{"formula": "Au1 Ca1 In1", "sg": "Pnma", "xc": "DFT (r2SCAN)", "theoretical E_gap [eV]": 0.00}
{"formula": "Ag2 Ba1 S4 Sn1", "sg": "I222", "xc": "DD-RSH-CAM with spin-orbit coupling", "theoretical E_gap [eV]": 1.93, "experiment": "band gap = 1.88 eV (orthorhombic, single crystal)"}
{"formula": "Ge1 O6 Ti2", "sg": "Ibam", "xc": "hybrid DFT (HSE06)", "theoretical E_gap [eV]": 5.62}
{"formula": "Ge2 H1 N3", "sg": "Cmc21", "xc": "hybrid DFT (HSE06)", "theoretical E_gap [eV]": 4.57}
{"formula": "Ba16 Cd1 I48 Mn7", "sg": "P-1", "xc": "r2SCAN+U+rVV10", "theoretical E_gap [eV]": 3.09}
{"formula": "Na15 Pb4", "sg": "I-43d", "xc": "DFT (r2SCAN)", "theoretical E_gap [eV]": 0.00}
{"formula": "Ag1 Mn1 P2 S6", "sg": "C2", "xc": "hybrid DFT (HSE06)", "theoretical E_gap [eV]": 0.45}
{"formula": "calcium dichloride", "sg": "Pbca", "xc": "DFT (r2SCAN)", "theoretical E_gap [eV]": 6.14, "experiment": "CaCl2 (Pnnm): band gap = 10.5 eV (single crystal, XPS and quantum yield)"}
{"formula": "Ba1 Cu1 Te2", "sg": "P21/c", "xc": "hybrid DFT (HSE06)", "theoretical E_gap [eV]": 0.00}
{"formula": "Sn6SiO8", "sg": "P21", "xc": "hybrid DFT (HSE06)", "theoretical E_gap [eV]": 2.63}
{"formula": "bcc wolfram", "xc": "r2SCAN+rVV10", "theoretical E_gap [eV]": 0.00, "experiment": "band gap = 0 eV (a metal, no gap)"}
{"formula": "Gd1 Hg1", "sg": "Pm-3m", "xc": "DFT (r2SCAN)", "theoretical E_gap [eV]": 0.00}
{"formula": "La2 Pb1 Te1", "sg": "P4/mmm", "xc": "hybrid DFT (HSE06)", "theoretical E_gap [eV]": 0.00}
{"formula": "Al1 Cd2 Cu1 Te4", "sg": "I-42m", "xc": "DD-r2SCANH with spin-orbit coupling", "theoretical E_gap [eV]": 1.75}
{"formula": "Gd8GaAl7O24", "sg": "P-1", "xc": "hybrid DFT (HSE06)", "theoretical E_gap [eV]": 6.95}
{"formula": "Pd(OAc)2", "sg": "P21/m", "xc": "G0W0 with spin-orbit coupling", "theoretical E_gap [eV]": 3.15}
{"formula": "In1 K1 Te2", "sg": "I4/mcm", "xc": "DFT (r2SCAN)", "theoretical E_gap [eV]": 1.35}
{"formula": "YGa7Se20", "sg": "Cm", "xc": "G0W0 with spin-orbit coupling", "theoretical E_gap [eV]": 1.74}
{"formula": "In4 S2 Se3", "sg": "C2/m", "xc": "r2SCANh", "theoretical E_gap [eV]": 0.49}
{"formula": "Ca2 Hg1 S4 Zn1", "sg": "I-42m", "xc": "hybrid DFT (HSE06)", "theoretical E_gap [eV]": 2.54}
{"formula": "Ga2 In1 N3", "sg": "Cmc21", "xc": "r2SCANh", "theoretical E_gap [eV]": 2.10}
{"formula": "Al1 Cu2 Ga1 S4", "sg": "I-4", "xc": "an optimally tuned hybrid with spin-orbit coupling", "theoretical E_gap [eV]": 2.89}
{"formula": "S2 Sc2 Te1", "sg": "Immm", "xc": "hybrid DFT (HSE06)", "theoretical E_gap [eV]": 1.61}
{"formula": "Li3Ti2V3O10", "sg": "P-1", "xc": "hybrid DFT (HSE06)", "theoretical E_gap [eV]": 2.54}
{"formula": "Cs2 Sn1 Te4 Zn1", "sg": "I-42m", "xc": "an optimally tuned hybrid with spin-orbit coupling", "theoretical E_gap [eV]": 1.95}
{"formula": "MgZnS2", "sg": "P-4m2", "xc": "G0W0 with spin-orbit coupling", "theoretical E_gap [eV]": 4.46}
{"formula": "Cd1 Sb4 Te7", "sg": "P-3m1", "xc": "HSE06+D3", "theoretical E_gap [eV]": 0.18}
{"formula": "Ba2ZnMoO6", "sg": "Fm-3m", "xc": "hybrid DFT (HSE06)", "theoretical E_gap [eV]": 3.61}
{"formula": "K2Zr(BO3)2", "sg": "R-3m", "xc": "hybrid DFT (HSE06)", "theoretical E_gap [eV]": 5.30}
{"formula": "Cr2 La1 O6 Pr1", "sg": "Pmc21", "xc": "hybrid DFT (HSE06)", "remark": "4f levels left out", "theoretical E_gap [eV]": 4.42}
{"formula": "chalcopyrite ZnSiAs2", "sg": "I-42d", "xc": "HSE06 with spin-orbit coupling", "theoretical E_gap [eV]": 1.70, "experiment": "band gap = 1.7 eV (chalcopyrite, 298 K)"}
{"formula": "Mg1 O4 Sn1 Zn1", "sg": "Imma", "xc": "hybrid DFT (HSE06)", "theoretical E_gap [eV]": 3.98}